Computed values

crystal  space group  case  theory  result
triclinic GeN4O2Si2Ti  #1  -  AM05  alloy formation enthalpy from the P21 parent compounds GeSiN2O and TiSiN2O 14.15 meV per atom
Sn2GeSb6Se6Te6  -  sheet  DFT (PBE)  average nearest-neighbor distance 2.889 Å; distance between the outermost atomic planes 11.20 Å; lattice parameter along the a axis 7.267 Å; average distance from Ge to its 3 nearest neighbors 2.624 Å; average distance from Sn to its 3 nearest neighbors 2.826 Å